When Li2NbBiO6 (R-3, no. 148) is calculated with PBE, the elastic constant C13 is 84.00 GPa, the elastic constant C33 is 191.0 GPa, the elastic constant C44 is 86.12 GPa, the Poisson's ratio (Hill average) is 0.241, the longitudinal speed of sound in a polycrystal is 6.070 km/s and the transverse speed of sound in a polycrystal is 3.545 km/s.